{"compound": "trigonal ordered CdS0.5Se0.5", "space_group": "P3m1", "system": "+0.75% uniaxial strain along [0001]", "method": "Stillinger-Weber (force field)", "energy relative to the unstrained cell [meV/atom]": 0.448, "uniaxial stress, positive in tension [GPa]": 0.734}
{"compound": "WMo3", "space_group": "P2/m", "system": "-1.2% uniaxial strain along [001]", "method": "r²SCAN", "remark": "doubtful", "energy relative to the unstrained cell [meV/atom]": 2.610}
{"compound": "tetragonal TiTa3Co8", "space_group": "P-4m2", "system": "-3% biaxial strain in the (001) plane, other dimensions held", "method": "EAM (force field)", "energy relative to the unstrained cell [meV/atom]": 31.91, "mean in-plane stress, positive in tension [GPa]": -13.90}
{"compound": "ZrSnS3Se", "space_group": "P3m1", "system": "-1.2% biaxial strain in the (0001) plane", "method": "MACE-MPA-0+D3(BJ) (machine-learned potential)", "energy relative to the unstrained cell [meV/atom]": 3.368, "mean in-plane stress, positive in tension [GPa]": -2.014}
{"compound": "monoclinic ordered Mg0.5Zn0.5Bi2O6", "space_group": "Pm", "system": "-1.6% biaxial strain in the (001) plane", "method": "GGA-PBEsol", "energy relative to the unstrained cell [meV/atom]": 4.463, "mean in-plane stress, positive in tension [GPa]": -3.441}
{"compound": "monoclinic Bi2AuCuS4", "space_group": "Pm", "system": "+1.5% biaxial strain in the (001) plane, other dimensions held", "method": "GGA-PBEsol", "energy relative to the unstrained cell [meV/atom]": 4.964, "mean in-plane stress, positive in tension [GPa]": 2.409}
{"compound": "monoclinic ordered Ta1.5Nb0.5O5", "space_group": "Pm", "system": "+3% biaxial strain in the (100) plane", "method": "GGA-PBEsol", "energy relative to the unstrained cell [meV/atom]": 33.95, "mean in-plane stress, positive in tension [GPa]": 12.85}
{"compound": "W2CuAl5", "space_group": "P4/mmm", "system": "-1.6% biaxial strain in the (110) plane", "method": "GGA-PBE", "remark": "doubtful: the result may have an error that comes from the set-up or the analysis", "energy relative to the unstrained cell [meV/atom]": 10.23}
{"compound": "monoclinic ordered Sc0.5In0.5N", "space_group": "C2/m", "system": "+1% biaxial strain in the (001) plane", "method": "GGA-PBEsol", "energy relative to the unstrained cell [meV/atom]": 2.849, "mean in-plane stress, positive in tension [GPa]": 3.994}
{"compound": "beta-CuCl", "system": "+2% biaxial strain in the (0001) plane", "method": "GFN1-xTB (tight binding)", "energy relative to the unstrained cell [meV/atom]": 3.829, "mean in-plane stress, positive in tension [GPa]": 1.467}
{"compound": "hexagonal HfWN2", "space_group": "P-6m2", "system": "+6.75% shear strain between [0001] and [11-20]", "method": "MACE-MPA-0 (machine-learned potential)", "energy relative to the unstrained cell [meV/atom]": 12.94, "shear stress [GPa]": 5.820}
{"compound": "Na3SbS4", "space_group": "I-43m", "system": "+2% uniaxial strain along [111]", "method": "MACE-MPA-0+D3(BJ) (machine-learned potential)", "energy relative to the unstrained cell [meV/atom]": 0.327, "uniaxial stress, positive in tension [GPa]": 0.187}
{"compound": "monoclinic YGaAl2N4", "space_group": "C2/m", "system": "-0.5% uniaxial strain along [100]", "method": "PET-MAD-S 1.6 (machine-learned potential)", "energy relative to the unstrained cell [meV/atom]": 0.320, "uniaxial stress, positive in tension [GPa]": -2.015}
{"compound": "InAlSb2", "space_group": "P-4m2", "system": "-0.75% biaxial strain in the (001) plane", "method": "PET-MAD-S 1.6 (machine-learned potential)", "energy relative to the unstrained cell [meV/atom]": 0.716, "mean in-plane stress, positive in tension [GPa]": -0.478}
{"compound": "hexagonal ordered W0.5Mo0.5S2", "space_group": "P-6m2", "system": "+2.25% biaxial strain in the (0001) plane, other dimensions held", "method": "r2SCAN+rVV10", "energy relative to the unstrained cell [meV/atom]": 16.45, "mean in-plane stress, positive in tension [GPa]": 6.298}
{"compound": "tetragonal ordered Hf0.25Zr0.25Ti0.5O2", "space_group": "I-4", "system": "+1.5% biaxial strain in the (001) plane", "method": "MACE-MPA-0 (machine-learned potential)", "energy relative to the unstrained cell [meV/atom]": 6.442, "mean in-plane stress, positive in tension [GPa]": 6.084}
{"compound": "double perovskite Ba2MgWO6", "system": "-4.5% uniaxial strain along [001]", "method": "GGA-PBE", "energy relative to the unstrained cell [meV/atom]": 15.47, "uniaxial stress, positive in tension [GPa]": -8.512}
{"compound": "rhombohedral ordered Mg0.5Zn0.5SnO3", "space_group": "R3", "system": "-2.4% biaxial strain in the (0001) plane", "method": "MACE-MPA-0 (machine-learned potential)", "energy relative to the unstrained cell [meV/atom]": 14.48, "mean in-plane stress, positive in tension [GPa]": -8.391}
{"compound": "rhombohedral ordered In0.75Ga0.25Se0.5S0.5", "space_group": "R3m", "system": "+1.6% biaxial strain in the (0001) plane", "method": "r2SCAN+D3(BJ)", "energy relative to the unstrained cell [meV/atom]": 3.983, "mean in-plane stress, positive in tension [GPa]": 1.494}
{"compound": "rhombohedral La2FeAlO6", "space_group": "R-3", "system": "+3% biaxial strain in the (0001) plane, other dimensions held", "method": "SevenNet-l3i5 (machine-learned potential)", "energy relative to the unstrained cell [meV/atom]": 25.24, "mean in-plane stress, positive in tension [GPa]": 10.87}
{"compound": "hexagonal CaPd5", "space_group": "P6/mmm", "system": "-0.8% biaxial strain in the (0001) plane", "method": "SevenNet-0 (machine-learned potential)", "energy relative to the unstrained cell [meV/atom]": 1.245, "mean in-plane stress, positive in tension [GPa]": -1.372}
{"compound": "4H-SiC", "system": "+4.5% biaxial strain in the (0001) plane", "method": "revPBE", "energy relative to the unstrained cell [meV/atom]": 66.75, "mean in-plane stress, positive in tension [GPa]": 20.90}
{"compound": "VTiCN", "space_group": "R3m", "system": "-1.5% uniaxial strain along [0001]", "method": "GFN1-xTB (tight binding)", "energy relative to the unstrained cell [meV/atom]": 1.710, "uniaxial stress, positive in tension [GPa]": -3.965}
{"compound": "Ta2O5", "space_group": "Cmmm", "system": "+2% uniaxial strain along [010], other dimensions held", "method": "DFT-LDA", "energy relative to the unstrained cell [meV/atom]": 7.022, "uniaxial stress, positive in tension [GPa]": 7.909}